When Ga$_{2}$InSb$_{3}$ [Imm2] is calculated with r²SCAN, the average volume per atom is 30.8 A^3/atom.
We ran PET-OMAD-S (machine-learned potential) on AuCNS [R3m] and found that its average volume per atom is 20.7 A^3/atom.
We ran r²SCAN on HfV3CN2 [Imm2] and found that its average volume per atom is 10.7 A^3/atom.
We ran PET-OMat-S (machine-learned potential) on Al$_{5}$Ga$_{2}$P$_{4}$Sb$_{3}$ [R3m] and found that its average volume per atom is 24.6 A^3/atom.